Calculated properties

At the DD-r2SCAN level, the point defect Pt_Ge in rutile germanium dioxide (space group P4_2/mnm, #136) (lowest-energy configuration for each charge state) (remark: the supercell may bias an open shell's anisotropy; not checked against measurements) shows a strain derivative of the defect formation energy, dE_f/dε, for biaxial tension in the (001) plane, q = +1, EF at the VBM of -29 meV/% and a strain derivative of the defect formation energy under uniaxial tension along [100], charge state +1, Fermi level at the VBM of -8 meV/%.
According to DFT-r2SCAN, the point defect Cd_Ga in beta-gallium oxide (lowest-energy configuration for each charge state) (remark: the supercell may bias an open shell's anisotropy; not checked against measurements) has a dE_f/dε for biaxial strain in the (001) plane, tension positive, q = 0 of -164 meV/% and a dE_f/dε (uniaxial stress ∥ [100], tensile ε > 0, q = 0) of -47 meV/%.
According to DD-r2SCAN, the N_O-Ta_Hf complex in monoclinic hafnium oxide (space group P2_1/c, #14) (lowest-energy configuration for each charge state) (remark: the pair may not be bound; the supercell may bias an open shell's anisotropy; not checked against measurements) has a strain derivative of the defect formation energy, dE_f/dε, for biaxial tension in the (001) plane, q = +3, EF at the VBM of 46 meV/% and a strain derivative of the defect formation energy under uniaxial tension along [100], charge state +3, Fermi level at the VBM of 63 meV/%.